{"compound": "non-crystalline In–Ga–Zn oxide with [In]:[Ga]:[Zn] = 1:1:4", "system": "Zn atom (bonded to 4 O; 3.91 Å from the defect) at an O vacancy (charge +2; the missing O was bonded to 1 In and 2 Zn; nearest metals Zn at 1.9 Å, Zn at 2.2 Å, Zn at 2.6 Å, In at 3.0 Å and In at 3.4 Å)", "method": "DFT-r2SCAN", "remark": "such values missed their lab check; a learned potential made the glass; the sign means little, as η is near 1", "⁶⁷Zn quadrupolar coupling constant C_Q [MHz]": -19.4, "EFG tensor asymmetry": 0.91}
{"compound": "a-Ga-Zn-O (cation ratio Ga:Zn = 1:1)", "system": "Zn atom (bonded to 4 O at 1.95 to 2.06 Å), sample 3, generated by quenching, no defect introduced", "method": "DFT-r2SCAN", "remark": "such values missed their lab check; a learned potential made the glass", "⁶⁷Zn quadrupolar coupling constant C_Q [MHz]": 20.6, "EFG tensor asymmetry": 0.44}
{"compound": "non-crystalline In–Ga–Zn oxide with [In]:[Ga]:[Zn] = 1:2:1", "system": "Zn atom (bonded to 5 O at 1.96 to 2.33 Å), sample 6, generated by quenching, no defect introduced", "method": "DFT-r2SCAN", "remark": "such values missed their lab check; a learned potential made the glass", "⁶⁷Zn quadrupolar coupling constant C_Q [MHz]": 9.7, "EFG tensor asymmetry": 0.21}
{"compound": "amorphous In-Zn oxide (In:Zn = 1:3)", "system": "Zn atom (bonded to 4 O; to 3 O without the defect; 2.40 Å from the defect) at interstitial H (charge -1; as a hydroxyl; nearest metals Zn at 2.3 Å, Zn at 2.4 Å, Zn at 2.4 Å, In at 2.7 Å and Zn at 2.8 Å)", "method": "DFT-r2SCAN", "remark": "such values missed their lab check; a learned potential made the glass; it may ionize in a larger cell; metals trap two of the electrons, and in HSE06 such forms are almost never as stable as charge +1; includes a lasting rearrangement of the glass", "⁶⁷Zn quadrupolar coupling constant C_Q [MHz]": 29.9, "EFG tensor asymmetry": 0.56}
{"compound": "non-crystalline In–Ga–Zn oxide with [In]:[Ga]:[Zn] = 1:4:1", "system": "Zn atom (bonded to 5 O; 3.68 Å from the defect) at an O vacancy holding one H (charge -1; as H on metal; the missing O was bonded to 3 Ga and 1 Zn; nearest metals Ga at 1.5 Å, Ga at 1.8 Å, Zn at 2.2 Å, Ga at 2.4 Å and Zn at 3.4 Å)", "method": "DFT-r2SCAN", "remark": "such values missed their lab check; a learned potential made the glass; it may ionize in a larger cell; metals trap two of the electrons, and in HSE06 such forms are almost never as stable as charge +1", "⁶⁷Zn quadrupolar coupling constant C_Q [MHz]": 18.4, "EFG tensor asymmetry": 0.45}
{"compound": "a-Ga-Zn-O (cation ratio Ga:Zn = 5:1)", "system": "Zn atom (bonded to 4 O at 1.86 to 2.06 Å), sample 4, generated by quenching, no defect introduced", "method": "DFT-r2SCAN", "remark": "such values missed their lab check; a learned potential made the glass", "⁶⁷Zn quadrupolar coupling constant C_Q [MHz]": -28.6, "EFG tensor asymmetry": 0.14}
{"compound": "amorphous In-Zn oxide (In:Zn = 1:5)", "system": "Zn atom (bonded to 4 O; 3.36 Å from the defect) at an O vacancy holding one H (charge -1; as H on metal; the missing O was bonded to 4 Zn; nearest metals Zn at 1.7 Å, Zn at 1.8 Å, Zn at 1.9 Å, Zn at 2.1 Å and Zn at 3.2 Å)", "method": "HSE06 on r²SCAN geometries", "remark": "such values missed their lab check; a learned potential made the glass; it may ionize in a larger cell; metals trap two of the electrons, and in HSE06 such forms are almost never as stable as charge +1", "⁶⁷Zn quadrupolar coupling constant C_Q [MHz]": 27.4}
{"compound": "amorphous In-Zn oxide (In:Zn = 1:2)", "system": "Zn atom (bonded to 4 O at 1.83 to 2.07 Å), defect-free, quenched sample 6", "method": "DFT-r2SCAN", "remark": "such values missed their lab check; a learned potential made the glass", "⁶⁷Zn quadrupolar coupling constant C_Q [MHz]": -28.3, "EFG tensor asymmetry": 0.63}
{"compound": "a-In-Zn-O (cation ratio In:Zn = 2:1)", "system": "Zn atom (with a share of the trapped electrons; neighbours O at 1.96, 1.98 and 2.07 Å; nearest metal In at 2.62 Å; 3.88 Å from the defect) at interstitial H (charge -1; as a hydroxyl; nearest metals Zn at 2.5 Å, In at 2.6 Å, In at 2.6 Å, Zn at 2.7 Å and In at 2.9 Å)", "method": "DFT-r2SCAN", "remark": "such values missed their lab check; a learned potential made the glass; it may ionize in a larger cell; metals trap two of the electrons, and in HSE06 such forms are almost never as stable as charge +1; includes a lasting rearrangement of the glass; the sign means little, as η is near 1", "⁶⁷Zn quadrupolar coupling constant C_Q [MHz]": -15.3, "EFG tensor asymmetry": 0.86}
{"compound": "amorphous Ga-Zn oxide (Ga:Zn = 1:2)", "system": "Zn atom (bonded to 4 O; 3.78 Å from the defect) at interstitial H (charge -1; as a hydroxyl; nearest metals Ga at 2.4 Å, Ga at 2.5 Å, Zn at 2.8 Å, Ga at 2.8 Å and Zn at 3.3 Å)", "method": "DFT-r2SCAN", "remark": "such values missed their lab check; a learned potential made the glass; it may ionize in a larger cell; metals trap two of the electrons, and in HSE06 such forms are almost never as stable as charge +1; includes a lasting rearrangement of the glass", "⁶⁷Zn quadrupolar coupling constant C_Q [MHz]": 17.9, "EFG tensor asymmetry": 0.59}
{"compound": "a-Ga-Zn-O (cation ratio Ga:Zn = 2:1)", "system": "Zn atom (bonded to 4 O; 3.96 Å from the defect) at an O vacancy holding two H (charge +2; as one H on metal and a hydroxyl; the missing O was bonded to 2 Ga and 1 Zn; nearest metals Ga at 1.8 Å, Ga at 1.9 Å, Zn at 3.2 Å, Ga at 3.4 Å and Ga at 3.5 Å)", "method": "DFT-r2SCAN", "remark": "such values missed their lab check; a learned potential made the glass", "⁶⁷Zn quadrupolar coupling constant C_Q [MHz]": -15.6, "EFG tensor asymmetry": 0.19}
{"compound": "low-density a-InGaZnO4 (ρ = 5.24 g/cm³)", "system": "Zn atom (bonded to 3 O; to 4 O without the defect; 1.80 Å from the defect) at an O vacancy with one H 2.5 Å away (charge -1; as H on metal; the missing O was bonded to 2 In and 2 Zn; the metals nearest to the vacant site are In at 1.7 Å, Zn at 1.8 Å, In at 2.1 Å, Zn at 2.3 Å and Ga at 3.4 Å)", "method": "DFT-r2SCAN", "remark": "such values missed their lab check; a learned potential made the glass; it may ionize in a larger cell; metals trap two of the electrons, and in HSE06 such forms are almost never as stable as charge +1; the sign means little, as η is near 1", "⁶⁷Zn quadrupolar coupling constant C_Q [MHz]": 26.4, "EFG tensor asymmetry": 0.90}
{"compound": "non-crystalline In–Ga–Zn oxide with [In]:[Ga]:[Zn] = 2:1:2", "system": "Zn atom (bonded to 4 O at 1.91 to 2.04 Å), sample 5, generated by quenching, no defect introduced", "method": "HSE06 on r²SCAN geometries", "remark": "such values missed their lab check; a learned potential made the glass", "⁶⁷Zn quadrupolar coupling constant C_Q [MHz]": 16.4}
{"compound": "a-Ga-Zn-O (cation ratio Ga:Zn = 1:5)", "system": "Zn atom (bonded to 5 O at 1.97 to 2.44 Å), sample 7, generated by quenching, no defect introduced", "method": "DFT-r2SCAN", "remark": "such values missed their lab check; a learned potential made the glass", "⁶⁷Zn quadrupolar coupling constant C_Q [MHz]": 6.2, "EFG tensor asymmetry": 0.75}
{"compound": "amorphous In-Ga-Zn oxide (In:Ga:Zn = 5:1:3)", "system": "Zn atom (bonded to 4 O; 2.59 Å from the defect) at interstitial H (charge +1; as a hydroxyl; nearest metals Zn at 2.4 Å, Ga at 2.4 Å, In at 2.4 Å, In at 2.5 Å and Zn at 2.6 Å)", "method": "DFT-r2SCAN", "remark": "such values missed their lab check; a learned potential made the glass", "⁶⁷Zn quadrupolar coupling constant C_Q [MHz]": -18.6, "EFG tensor asymmetry": 0.11}
{"compound": "non-crystalline In–Ga–Zn oxide with [In]:[Ga]:[Zn] = 4:1:1", "system": "Zn atom (bonded to 4 O; 3.78 Å from the defect) at an O vacancy holding two H (charge +2; as one H on metal and a hydroxyl; the missing O was bonded to 3 In; nearest metals In at 2.1 Å, In at 2.1 Å, In at 2.2 Å, In at 3.0 Å and In at 3.5 Å)", "method": "HSE06 on r²SCAN geometries", "remark": "such values missed their lab check; a learned potential made the glass; the structure isn't a minimum in HSE06", "⁶⁷Zn quadrupolar coupling constant C_Q [MHz]": 22.4}
{"compound": "non-crystalline In–Ga–Zn oxide with [In]:[Ga]:[Zn] = 4:2:3", "system": "Zn atom (bonded to 5 O; 3.12 Å from the defect) at interstitial H (charge -1; as H on metal; nearest metals Zn at 1.6 Å, In at 2.0 Å, Zn at 2.7 Å, Zn at 2.8 Å and Zn at 3.1 Å)", "method": "DFT-r2SCAN", "remark": "such values missed their lab check; a learned potential made the glass; usually not the lowest form at this charge; includes a lasting rearrangement of the glass; the sign means little, as η is near 1", "⁶⁷Zn quadrupolar coupling constant C_Q [MHz]": 14.1, "EFG tensor asymmetry": 0.99}
{"compound": "amorphous In-Ga-Zn oxide (In:Ga:Zn = 5:1:6)", "system": "Zn atom (bonded to 4 O; 3.21 Å from the defect) at interstitial H (charge -1; as H on metal; nearest metals Zn at 1.7 Å, Zn at 1.8 Å, Zn at 2.9 Å, Zn at 2.9 Å and In at 3.1 Å)", "method": "DFT-r2SCAN", "remark": "such values missed their lab check; a learned potential made the glass; usually not the lowest form at this charge", "⁶⁷Zn quadrupolar coupling constant C_Q [MHz]": 23.6, "EFG tensor asymmetry": 0.44}
{"compound": "non-crystalline In–Ga–Zn oxide with [In]:[Ga]:[Zn] = 1:3:6", "system": "Zn atom (bonded to 5 O; to 4 O without the defect; 3.68 Å from the defect) at an O vacancy holding one H (charge -1; as H on metal; the missing O was bonded to 1 Ga and 2 Zn; nearest metals Ga at 1.8 Å, Zn at 1.9 Å, Zn at 2.5 Å, Ga at 2.9 Å and Zn at 3.4 Å)", "method": "DFT-r2SCAN", "remark": "such values missed their lab check; a learned potential made the glass; it may ionize in a larger cell; metals trap two of the electrons, and in HSE06 such forms are almost never as stable as charge +1", "⁶⁷Zn quadrupolar coupling constant C_Q [MHz]": 12.4, "EFG tensor asymmetry": 0.70}
{"compound": "amorphous In-Ga-Zn oxide (In:Ga:Zn = 3:1:2)", "system": "Zn atom (bonded to 6 O; 3.86 Å from the defect) at an O vacancy (charge 0; the missing O was bonded to 3 In; nearest metals In at 1.9 Å, In at 1.9 Å, In at 2.3 Å, Zn at 3.5 Å and Zn at 3.5 Å)", "method": "LAK on r²SCAN geometries", "remark": "such values missed their lab check; a learned potential made the glass", "⁶⁷Zn quadrupolar coupling constant C_Q [MHz]": 15.3}
{"compound": "non-crystalline In–Ga–Zn oxide with [In]:[Ga]:[Zn] = 3:1:1", "system": "Zn atom (bonded to 4 O; 2.25 Å from the defect) at interstitial H (charge +1; as a hydroxyl; nearest metals Zn at 2.2 Å, In at 2.4 Å, In at 2.6 Å, Ga at 2.6 Å and In at 2.9 Å)", "method": "LAK on r²SCAN geometries", "remark": "such values missed their lab check; a learned potential made the glass", "⁶⁷Zn quadrupolar coupling constant C_Q [MHz]": 21.8}
{"compound": "non-crystalline In–Ga–Zn oxide with [In]:[Ga]:[Zn] = 2:1:3", "system": "Zn atom (bonded to 4 O; 2.47 Å from the defect) at an O vacancy (charge 0; the missing O was bonded to 2 In and 2 Zn; nearest metals In at 1.6 Å, Zn at 1.8 Å, In at 2.3 Å, Zn at 2.5 Å and Zn at 3.4 Å)", "method": "DFT-r2SCAN", "remark": "such values missed their lab check; a learned potential made the glass", "⁶⁷Zn quadrupolar coupling constant C_Q [MHz]": 29.8, "EFG tensor asymmetry": 0.25}
{"compound": "amorphous In-Ga-Zn oxide (In:Ga:Zn = 1:1:2)", "system": "Zn atom (with a share of the trapped electrons; neighbours O at 1.95, 2.02 and 2.10 Å; nearest metal In at 2.69 Å; 1.61 Å from the defect) at an O vacancy (charge 0; the missing O was bonded to 2 In and 2 Zn; nearest metals Zn at 1.6 Å, In at 1.9 Å, In at 2.4 Å, Zn at 2.6 Å and Ga at 3.3 Å)", "method": "HSE06 on r²SCAN geometries", "remark": "such values missed their lab check; a learned potential made the glass; the sign means little, as η is near 1", "⁶⁷Zn quadrupolar coupling constant C_Q [MHz]": -14.9, "EFG tensor asymmetry": 0.94}
{"compound": "amorphous In-Ga-Zn oxide (In:Ga:Zn = 10:1:1)", "system": "Zn atom (bonded to 4 O and 1 H; to 4 O without the defect; 1.87 Å from the defect) at an O vacancy holding one H (charge +1; as H on metal; the missing O was bonded to 2 Ga and 1 Zn; nearest metals Ga at 1.8 Å, Zn at 1.9 Å, Ga at 2.8 Å, Ga at 3.2 Å and In at 3.5 Å)", "method": "LAK on r²SCAN geometries", "remark": "such values missed their lab check; a learned potential made the glass", "⁶⁷Zn quadrupolar coupling constant C_Q [MHz]": -15.7}